Nb4SiBi2 in I4/mcm, (100) surface, 10.5 Å film
functional: rev-vdW-DF2
density of states within about 0.2 eV of the Fermi level: 0.782 states/eV per atom

Rb2Pt3S4 in Fmmm, (110) surface, 8.3 Å film
functional: HISS+SOC
work function: 4.51 eV

Ag3Cu7 in P4/mmm, (101) surface, 11.2 Å film
functional: vdW-DF2
remark: doubtful
density of states within about 0.2 eV of the Fermi level: 0.255 states/eV per atom

TiNbAl in #194, (10-10) surface plane, 7.9 Å film
functional: r2SCAN meta-GGA
mean distance to the nearest neighbour: 2.631 Å
distance between the film's outermost nuclei: 6.652 Å
shortest distance between two atoms: 2.617 Å

Ag2In3Sn2 in C2/m
functional: HSEsol+SOC
calculated band gap: 0.00 eV

Y4InSe3 in I4/mmm, (100) surface, 14.5 Å film
functional: DFT (PBEsol)
density of states within about 0.2 eV of the Fermi level: 0.311 states/eV per atom

La2Pd2AlGa3Ge2 in C2
functional: r2SCAN meta-GGA
density of states within about 0.4 eV of the Fermi level: 0.253 states/eV per atom
energy of mixing from LaPdGa2Ge and LaPdAl2Ge in the Imm2 structure: 6.702 meV/atom

lanthanum stannate pyrochlore, rhenium at the tin position, substituted fraction x = 1/8
functional: MS1
net spin moment of the cell: 3.001 μB
largest spin moment on one atom: 2.439 μB